First-principles data

Within RPBE, H transport along the Σ7 symmetric tilt grain boundary of fcc Rh (boundary plane (321), tilt axis [-111]) (remark: the same calculation in r2SCAN missed its lab check) is found to have a segregation energy referenced to the solute's lowest-energy site in bulk Rh (negative values favor segregation) of -0.21 eV.